Simulation summary

BaGaGeH in #156
functional: r²SCAN+D3(BJ)
computed E$_g$ (direct): 0.648 eV

HNaSb$_2$Sr$_3$ in #71, (0 1 0) facet, 12.2 Å film
functional: HISS+SOC
computed E$_g$ (direct): 0.542 eV

CaCu$_2$S$_2$ in #164, (11$\bar{2}$0) facet, 7.7 Å film
functional: EV93
computed E$_g$ (direct): 1.220 eV

AcHO$_2$ in #4, (1 0 0) facet, 4.2 Å film
functional: HISS
computed E$_g$ (direct): 4.957 eV